Calculated properties

Compound; Case; Theory; Remark; F binding energy (positive if bound) relative to interstitial F 8.4 Å into Si0.75Ge0.25, Fermi level at the Si0.75Ge0.25 VBM [eV]
normal Si–Si bond plus one extra F atom near the interface of SiO2 with Si0.75Ge0.25(001) pseudomorphically strained to Si; distance from interface 1 into the Si0.75Ge0.25: 1.5 Å; HSE06; "one site in one model; the passivant doesn't stay bonded at the defect; the defect moves or rebonds away from this site; not checked against measurements"; 1.35